| compound | method | closest B(ads)–Mo(surf) contact [angstrom] | closest H(ads)–Mo(surf) contact [angstrom] | length of the B–H bond in the adsorbed state [angstrom] |
|---|---|---|---|---|
| BH₃ adsorbed on the Mo(111) surface | rev-vdW-DF2 | 2.33 | 1.95 | 1.31 |